Crystal	Space group	Functional	Result	observed
strontium metatantalate	P3̄1m	r2SCAN	theoretical density 6.98 g cm⁻³; energy relative to the most stable decomposition products 36 meV atom⁻¹; atomisation energy per atom 7.12 eV per atom	-
KUS₃	Pnma	r2SCAN	theoretical density 4.57 g cm⁻³; energy relative to the most stable decomposition products -8 meV atom⁻¹; atomisation energy per atom 4.67 eV per atom	-
Pd₇S₈	P4̄	r2SCAN	theoretical density 6.01 g cm⁻³; energy relative to the most stable decomposition products 118 meV atom⁻¹; atomisation energy per atom 3.81 eV per atom; electronic DOS g(EF) 0.69 per eV per atom	-
lithium metatitanate	C2/c	r2SCAN+U	theoretical density 3.52 g cm⁻³; energy relative to the most stable decomposition products 5 meV atom⁻¹	Li2TiO3 (β, C2/c): density 3.411 g/cm³ (ceramic, biphasic sample, nominal 90 mol% Li2TiO3 in Li4SiO4, XRD Rietveld refinement)
KBiTi2O6	I4mm	r2SCAN	theoretical density 5.61 g cm⁻³; atomisation energy per atom 5.61 eV per atom	K0.5Bi0.5TiO3 (alloy, tetragonal, P4mm): density 5.77 g/cm³ (ceramic, 298 K, X-ray density, powder XRD Rietveld)
LiSc7B8O4	P-3m1	r2SCAN	theoretical density 3.80 g cm⁻³; energy relative to the most stable decomposition products 152 meV atom⁻¹; atomisation energy per atom 6.24 eV per atom; electronic DOS g(EF) 0.38 per eV per atom	-
BiMgSbTeO₈	C2	r2SCAN	theoretical density 6.99 g cm⁻³; energy relative to the most stable decomposition products 20 meV atom⁻¹; atomisation energy per atom 4.26 eV per atom	-
CrFe2B12	Pnnm	r2SCAN	theoretical density 4.50 g cm⁻³; energy relative to the most stable decomposition products 7 meV atom⁻¹; atomisation energy per atom 5.96 eV per atom; electronic DOS g(EF) 0.13 per eV per atom	-
Ta₃V₃C	Fd3̄m	PBEsol	theoretical density 12.03 g cm⁻³; energy relative to the most stable decomposition products 22 meV atom⁻¹; electronic DOS g(EF) 0.89 per eV per atom	-
CaZn10In	I41/amd	r2SCAN	theoretical density 6.86 g cm⁻³; energy relative to the most stable decomposition products 34 meV atom⁻¹; atomisation energy per atom 1.77 eV per atom; electronic DOS g(EF) 0.21 per eV per atom	-
MnTiSiO₅	P1̄	r2SCAN+U	theoretical density 3.81 g cm⁻³	-
MnFeB₄	Pmc2₁	r2SCAN	theoretical density 5.88 g cm⁻³; energy relative to the most stable decomposition products 152 meV atom⁻¹; atomisation energy per atom 5.57 eV per atom; electronic DOS g(EF) 0.39 per eV per atom	-